First-principles data

- amorphous InGaZnO₄ with a low mass density of 5.53 g cm⁻³, In atom (bonded to 6 O at 2.05 to 2.42 Å), defect-free, quenched sample 5: r²SCAN with semicore states (remark: such values missed their lab check, which had only other elements; a learned potential made the glass) quadrupole coupling C_Q of ¹¹⁵In 188 MHz